Crystal & Symmetry & System & Method & Remark & Result \\
\hline
YCuC (001) surface & P42/mmc & - & r²SCAN & - & E_surf 1.8 J/m2 \\
3R-niobium disulphide & - & - & optB86b-vdW & - & volume 19 Å³/atom \\
Cs2PtF4 & P4/mmm & - & HSE06 & - & calculated lowest direct bandgap 4.43 eV \\
SmThMg2 & Fm-3m & - & r²SCAN & 4f moments left out & net spin moment 0.0 μB per atom \\
Zr3Nb2Ga3B & P63/mcm & - & r²SCAN & - & net spin moment 0.0 μB per atom \\
barium hydroxide & C2 & compare: structure & PBEsol against the same structure & - & ΔE (PBEsol) with respect to the trial's reported lower-lying structure 24 meV/atom \\
rubidium tin bromide & Cmc21 & - & r2SCAN+rVV10 & - & calculated density 4.29 g cm⁻³; formation energy ΔEcp relative to the most competing phases 22 meV/atom; E_coh 3.06 eV/atom \\
Be4P6N12S (100) surface & I-43m & - & r²SCAN & - & E_surf 2.7 J/m2 \\
CuI grown at 100 °C (anion share 0.8) with Li at a doping level of 10^17.9 cm⁻³ & - & - & HSE (33% exact exchange) defect energies in mass action & an upper limit & decimal logarithm of the compensation charge density in cm⁻³ 12 \\
Cs3MgBrCl4 & I4/mcm & - & r2SCAN+rVV10 & - & energy gain upon hole self-trapping 0.68 eV; single-particle level of the hole polaron measured from the VBM 1.60 eV \\
negatively charged NV center in diamond at a strain of (+1.5%, +1.5%, 0%) and a ¹³C abundance of 2.4% & - & - & PBE (216 sites) and PyCCE & - & A_iso(¹³C, C1) 112 MHz; nuclear spin memories per defect 0.855; free-induction decay time T2* 0.581 µs \\
HgHf2CS2 & R-3m & - & r2SCAN+rVV10 & - & formation energy from the elements -1.2 eV/atom \\